The reaction O-Fe(C5H5)* + HCOOH → O-Fe(O2CH)* + CpH (co-reactant's ligand exchange; following O-H* + FeCp2 → O-Fe(C5H5)* + CpH; the grafted Fe is bonded to one O and one OH of the surface) on α-cristobalite SiO2(101) surface with a single-silanol density of 4.9 nm⁻² (1.63 nm² cell) was studied in r2SCAN+rVV10, where its ΔZPE‡ (transition state minus adsorbed state) equals -0.14 eV, its ZPE(TS) − ZPE(separated reactants) equals -0.10 eV, its zero-point energy correction to the adsorption energy before reaction equals 0.04 eV and its zero-point vibrational energy (ZPVE) correction to the reaction energy between separated reactants and separated products equals -0.03 eV.